Calculated properties

According to ωB97M-V//ωB97X-D3(BJ), gaseous La(NEtMe)(OH) (name: (ethylmethylamido)(hydroxo)lanthanum) (remark: not checked against measurements) has an adiabatic ionization energy of 4.56 eV.
At the CCSD(T)//ωB97X-D3(BJ) level, gaseous Mn(OH)(CO)3 (name: tricarbonyl(hydroxo)manganese) (remark: not checked against measurements; a large triples correction) shows an adiabatic ionization energy of 7.38 eV.
According to ωB97M-V//ωB97X-D3(BJ), gaseous Mn(C2H4)(CO)2 (name: dicarbonyl(ethylene)manganese) (remark: not checked against measurements) has an adiabatic ionization energy of 6.04 eV.
According to ωB97M-V//ωB97X-D3(BJ), gaseous CrCp(CO)(NO) (name: carbonyl(cyclopentadienyl)(nitrosyl)chromium) (remark: not checked against measurements; spin-contaminated; a ground state's spin is unsure) has an adiabatic ionization energy of 7.16 eV.
At the ωB97M-V//ωB97X-D3(BJ) level, gaseous BMe(Me-amd) (name: (N,N'-dimethylacetamidinato)(methyl)boron) (remark: not checked against measurements) shows an adiabatic ionization energy of 5.00 eV.
At the CCSD(T)//ωB97X-D3(BJ) level, gaseous Co(NMe2)2 (name: bis(dimethylamido)cobalt) (remark: not checked against measurements; a ground state's spin is unsure) shows an adiabatic ionization energy of 6.88 eV.
At the r2SCAN-D4//ωB97X-D3(BJ) level, gaseous B(iPr)3 (name: triisopropylborane) shows an adiabatic ionization energy of 8.20 eV.
At the PBE0-D3(BJ)//ωB97X-D3(BJ) level, gaseous NiH(dmap) (name: (1-dimethylamino-2-propoxo)hydridonickel) (remark: not checked against measurements; the ion is at best metastable) shows an adiabatic ionization energy of 7.85 eV.